Calculations on the V-Al compound VAl (Cmmm) with r2SCAN meta-GGA yield a mean imaginary part of the interband dielectric function from 800 to 2500 nm of 24.

With r²SCAN+U+rVV10, we obtain for MgCoCl4 (magnesium cobalt chloride) (P2/m) a magnetization M of 0.00 μB/atom.

With r2SCAN meta-GGA, we obtain for the Nd-Pd-Ga compound Nd2PdGa12 (P4/nbm) a principal component of the electric field gradient at the palladium site of 1.25 ×10²¹ V/m², a ηQ(Pd) of 0.00, a magnitude of CQ(Pd) of 20.0 MHz and a highest pure quadrupole resonance frequency of palladium of 5.99 MHz.

With r²SCAN shifted to the HSE06 gap, we obtain for Sr3Ta6Si4O26 (P-62m) a refractive index at 589 nm (E ⊥ c) of 1.89 and a refractive index for 589 nm light polarised parallel to the c-axis of 2.01.

Calculations on Pt4CuAl3 (I4/mmm) with r2SCAN meta-GGA yield an elastic modulus c11 of 307 GPa, an elastic modulus c12 of 170 GPa, an elastic modulus c13 of 165 GPa, an elastic modulus c33 of 283 GPa, an elastic modulus c44 of 93.9 GPa and an elastic modulus c66 of 138 GPa.

Calculations on Li3PdSc3O8 (lithium palladium scandium oxide) (R-3m) with r2SCAN meta-GGA yield a principal component of the electric field gradient at the lithium site of 0.087 ×10²¹ V/m², a ηQ(Li) of 0.08, a magnitude of CQ(Li) of 0.084 MHz, a highest pure quadrupole resonance frequency of lithium of 0.042 MHz, a principal component of the electric field gradient at the scandium site of 3.28 ×10²¹ V/m² and a ηQ(Sc) of 0.31.

Calculations on Tl4InSbCl12 (P4/mmm) with r²SCAN+rVV10 shifted to the HSE06 gap yield a theoretical absorption onset energy minus bandgap of 0.22 eV, a direct absorption onset at α = 10 μm⁻¹ of 5.64 eV, an optical absorption coefficient for vertical transitions at a wavelength of 589 nm of 0.00 per μm and an ideal solar conversion efficiency of a 0.5 micron thick PV cell without phonon-assisted absorption of 11.1 %.

With r2SCAN meta-GGA, we obtain for the Ti-Nb-Zn compound Ti3NbZn (C2/m) a magnitude of CQ(Zn) of 5.45 MHz and a highest pure quadrupole resonance frequency of zinc of 1.46 MHz.